Simulation summary

According to PET-OMAD-S (machine-learned potential), AlBN2 (space group Amm2, orthorhombic) (remark: doubtful: it includes the strain energy of another functional's geometry) has an E_form of -0.83 eV/atom.
At the PBE level, skutterudite Co4NaSb12 shows an E_form of -0.20 eV/atom.
At the PBE level, HfTi2CN2 (space group P3m1, trigonal) (remark: doubtful: it includes the strain energy of another functional's geometry) shows an E_form of -1.41 eV/atom.
According to r2SCAN, RuZrSr2O6 (space group P4/mmm, tetragonal) (initial structure: P4/mmm) (remark: doubtful: it includes the strain energy of another functional's geometry) has an E_form of -2.77 eV/atom.
At the PET-MAD-S 1.6 (machine-learned potential) level, NbSi2C3 (space group P3m1, trigonal) shows an E_form of -0.11 eV/atom.
At the PBEsol level, Cu2AgPt (space group R-3m, rhombohedral) shows an E_form of -0.02 eV/atom.
At the AM05 level, Al3GaCdZnO8 (space group R3m, rhombohedral) (remark: doubtful: it includes the strain energy of another functional's geometry) shows an E_form of -2.32 eV/atom.
According to PBE+D3, barium carbonate (BaCO3) (space group P6_3/mmc, hexagonal) (remark: doubtful: it includes the strain energy of another functional's geometry) has an E_form of -2.24 eV/atom. When BaCO3 (witherite, Pnma) is measured, the formation enthalpy is -1216.3 kJ/mol (298 K).
According to PET-OMat-S (machine-learned potential), Au2InAs2P (space group P3m1, trigonal) has an E_form of 0.11 eV/atom.
At the PET-MAD-S 1.6+D3(BJ) (machine-learned potential) level, Al3As2Sb (space group Imm2, orthorhombic) shows an E_form of -0.45 eV/atom.
According to optB86b-vdW, Ga8ScSr (space group C2/m, monoclinic) (remark: doubtful: it includes the strain energy of another functional's geometry) has an E_form of -0.33 eV/atom.
According to MACE-MPA-0 (machine-learned potential), MoZr2Ti2C5 (space group R3m, rhombohedral) has an E_form of -0.65 eV/atom.
At the WC level, Nb2Ag2O3Se3 (space group R3, rhombohedral) (remark: doubtful: it includes the strain energy of another functional's geometry) shows an E_form of -1.13 eV/atom.
According to PBEsol, WTaC2 (space group P4/mmm, tetragonal) has an E_form of -0.23 eV/atom.
At the PET-MAD-S 1.6 (machine-learned potential) level, a 2D form of molybdenum(IV) selenide (MoSe2) shows an E_form of -0.74 eV/atom.
According to PBEsol, Hg2SSe (space group Cm, monoclinic) (remark: doubtful) has an E_form of -0.18 eV/atom.